Simulation summary

| Crystal | Space group | Case | Theory | Result |
|---|---|---|---|---|
| triclinic SnGa8GeO16 | P-1 | biaxially strained by -1% in the (010) plane | r2SCAN | longest distance from Sn to its first shell of neighbours 2.077 Å; strain normal to the (010) plane 1.167 % |
| tetragonal TiZrN2 | P4/mmm | - | LDA | density of states within about 0.2 eV of the Fermi level 0.392 states/eV per atom; mean Fermi velocity 7.708 10⁵ m/s; shear modulus (Hill average) 180.2 GPa; Young's modulus (Hill average) 447.1 GPa; elastic constant C11 521.2 GPa; elastic constant C12 225.5 GPa |